Simulation summary

InSb₂Zn₂ (space group P3̄m1, #164), (112̄0)-oriented surface, 4.3 Å slab by DFT-PBEsol => density of electronic states g(E) within roughly 0.2 eV on either side of the Fermi level 0.356 states/eV per atom
Pt7Ag5 (space group P2/m), (100) surface, 17.8 Å film by HSE12s => density of electronic states g(E) within roughly 0.2 eV on either side of the Fermi level 0.517 states/eV per atom
AlAuTi (space group P6̄m2, #187), (112̄0)-oriented surface, 8.7 Å slab by r2SCAN+SOC => density of electronic states g(E) within roughly 0.2 eV on either side of the Fermi level 1.036 states/eV per atom
AlBaPdSi₂ (space group I4̄m2, #119), (100)-oriented surface, 6.4 Å slab by DFT-HSE06 => density of electronic states g(E) within roughly 0.2 eV on either side of the Fermi level 0.331 states/eV per atom
Ge₂PdY₂ (space group P4/mbm, #127) by MS-B86bl => density of electronic states g(E) within roughly 0.2 eV on either side of the Fermi level 0.600 states/eV per atom
GaNbZn (space group P4/nmm, #129) by rMS-RPBEl => density of electronic states g(E) within roughly 0.2 eV on either side of the Fermi level 0.220 states/eV per atom
TaB2 (space group I41/amd), (100) surface, 9.5 Å film by DFT-PBEsol => density of electronic states g(E) within roughly 0.2 eV on either side of the Fermi level 0.241 states/eV per atom
CrNi₄ (space group I4/m, #87), (001)-oriented surface, 5.2 Å slab by DFT-PBEsol => density of electronic states g(E) within roughly 0.2 eV on either side of the Fermi level 1.619 states/eV per atom, spin polarization around the Fermi energy 38.39 %, maximum spin magnetic moment on a single atom 2.826 μ_B